Si(111), with one OH on each top Si atom, reaction O-H* + SiMe3(NMe2) → O-SiMe3* + HNMe2 (first ligand exchange), surface supercell of 1.15 nm² by r²SCAN+rVV10 (remark: not checked against measurements) -> pre-reaction adsorption energy, negative when bound -0.75 eV, reaction energy from separated reactants to separated products -0.86 eV, pre-desorption reaction energy, from separated reactants to adsorbed products -1.27 eV, ΔE_des of the gaseous product 0.41 eV